Calculated properties

Mg2Co2Ga (space group P4/mbm, No. 127) | r²SCAN | maximum spin moment within an atomic sphere: 1.41 Bohr magnetons | min E(other magnetic orders) − min E(altermagnetic orders): -109 meV per magnetic atom
TiMnPt6 (space group P6_3/mmc, No. 194) | r²SCAN | maximum spin moment within an atomic sphere: 4.16 Bohr magnetons
K2FeO3 (space group C2/c, No. 15) | r²SCAN+U | maximum spin moment within an atomic sphere: 3.12 Bohr magnetons
GdCoGa5 (space group P4/mmm, No. 123) | r²SCAN | maximum spin moment within an atomic sphere: 7.09 Bohr magnetons
Ca2Mn2As2N (space group I4/mmm, No. 139) | r²SCAN | maximum spin moment within an atomic sphere: 3.55 Bohr magnetons | min E(other magnetic orders) − min E(altermagnetic orders): -8.6 meV per magnetic atom
La4FeSn (space group P-1, No. 2) | r²SCAN | maximum spin moment within an atomic sphere: 2.63 Bohr magnetons
V4Zn5 (space group I4/mmm, No. 139) | r²SCAN | maximum spin moment within an atomic sphere: 0.83 Bohr magnetons | average spin splitting within 1 eV below the valence band maximum: 0.059 eV | average spin splitting within 1 eV above the conduction band minimum: 0.067 eV | largest transport spin polarization: 16 % | min E(other magnetic orders) − min E(altermagnetic orders): 2.2 meV per magnetic atom
MgCoSn (space group P4/nmm, No. 129) | r²SCAN | maximum spin moment within an atomic sphere: 1.15 Bohr magnetons
Cr2Pd9Cu (space group P4/mmm, No. 123) | r²SCAN | maximum spin moment within an atomic sphere: 3.38 Bohr magnetons
Zr4TiAl3 (space group Pmma) | r²SCAN | maximum spin moment within an atomic sphere: 1.30 Bohr magnetons | min E(other magnetic orders) − min E(altermagnetic orders): -79 meV per magnetic atom
Y3Mn4Ge4 (space group Immm, No. 71) | r²SCAN | maximum spin moment within an atomic sphere: 3.68 Bohr magnetons | min E(other magnetic orders) − min E(altermagnetic orders): -102 meV per magnetic atom
V8Al7 (space group P4_2/mnm, No. 136) | r²SCAN | maximum spin moment within an atomic sphere: 1.05 Bohr magnetons | min E(other magnetic orders) − min E(altermagnetic orders): -15 meV per magnetic atom
CsNaVTe3 (space group Cmcm, No. 63) | r²SCAN+rVV10 | maximum spin moment within an atomic sphere: 1.38 Bohr magnetons
BiCrWO6 (space group P4_2nm, No. 102) | r²SCAN+U | maximum spin moment within an atomic sphere: 2.43 Bohr magnetons | min E(other magnetic orders) − min E(altermagnetic orders): -5.6 meV per magnetic atom
Mn4FeGa (space group C2/m) | r²SCAN | maximum spin moment within an atomic sphere: 3.42 Bohr magnetons
AcCrO4 (space group I4_1/amd, No. 141) | r²SCAN+U | maximum spin moment within an atomic sphere: 0.76 Bohr magnetons
CrNbF6 (space group I4/mmm, No. 139) | r²SCAN+U | maximum spin moment within an atomic sphere: 3.11 Bohr magnetons
NbVO4 (space group Cmm2) | r²SCAN+U | maximum spin moment within an atomic sphere: 1.51 Bohr magnetons
BaMn2Ga9 (space group P6/mmm) | r²SCAN | maximum spin moment within an atomic sphere: 2.53 Bohr magnetons
SrCuF5 (space group C2/c, No. 15) | r²SCAN | maximum spin moment within an atomic sphere: 1.19 Bohr magnetons | min E(other magnetic orders) − min E(altermagnetic orders): -48 meV per magnetic atom
CoNiB (space group Fmmm) | r²SCAN | maximum spin moment within an atomic sphere: 1.48 Bohr magnetons
huntite-type CeFe3(BO3)4 | r²SCAN+U | maximum spin moment within an atomic sphere: 4.03 Bohr magnetons
Ag2NpO4 (space group C2/m) | r²SCAN+U | maximum spin moment within an atomic sphere: 0.95 Bohr magnetons
Ca2MnCu3As4 (space group P-4m2, No. 115) | r²SCAN | maximum spin moment within an atomic sphere: 3.88 Bohr magnetons
Li2PbNpSe4 (space group P2/m, No. 10) | r²SCAN | maximum spin moment within an atomic sphere: 3.08 Bohr magnetons
Y6Co2Bi (space group Immm, No. 71) | r²SCAN | maximum spin moment within an atomic sphere: 1.25 Bohr magnetons
RbMn3O6 (space group C2/m, No. 12) | r²SCAN+U | maximum spin moment within an atomic sphere: 3.37 Bohr magnetons
K3TlPa2Te6 (space group C2/m, No. 12) | r²SCAN+rVV10 | maximum spin moment within an atomic sphere: 1.04 Bohr magnetons
RbK2RuO4 (space group I-4, No. 82) | r²SCAN | maximum spin moment within an atomic sphere: 0.48 Bohr magnetons
TlMnGeSe3 (space group P2_1/m, No. 11) | r²SCAN+rVV10 | maximum spin moment within an atomic sphere: 3.94 Bohr magnetons
BaLa3Cr3TiO12 (space group Pmmm, No. 47) | r²SCAN+U | maximum spin moment within an atomic sphere: 2.33 Bohr magnetons
Ni2MnSe3 (space group P21/m) | r²SCAN+rVV10 | maximum spin moment within an atomic sphere: 3.67 Bohr magnetons